Simulation summary

| Compound | Symmetry | System | Functional | Remark | Result |
|---|---|---|---|---|---|
| ScAuNiGa | P6$_{3}$mc | - | r2SCAN | - | atomic volume 16 Å³ per atom |
| Mg$_{2}$Ir$_{3}$Ga | R-3m | on the lattice of Mg2Co3Ga | MS-PBEl | - | density of electronic states g(E) within roughly 0.2 eV on either side of the Fermi level 1.039 states/eV per atom |
| BaAgCl6 | C2/m | - | HSE06 | - | calculated VBM–CBM gap 0.0 eV |
| chalcopyrite CuAlS2 | I-42d | -1% biaxial strain in the (001) plane | HSE06 | - | out-of-plane strain normal to (001) 0.867 % |
| NbVRh$_{6}$ | P-6m2 | on the lattice of NbVNi6 | LDA | - | density of electronic states g(E) within roughly 0.2 eV on either side of the Fermi level 0.479 states/eV per atom |
| Pd$_{2}$AgGe | P4/mmm | - | RPA@r2SCAN | doubtful: it includes the strain energy of another functional's geometry | ΔE$_{f}$ -0.2 eV atom⁻¹ |
| Cd$_{2}$LaAuTe$_{4}$ | P2/m | - | PBEsol | - | calculated VBM–CBM gap 0.0 eV |
| W2Co3PtNi2 | Pmm2 | - | AM05 | - | density of electronic states g(E) within roughly 0.2 eV on either side of the Fermi level 0.782 states/eV per atom |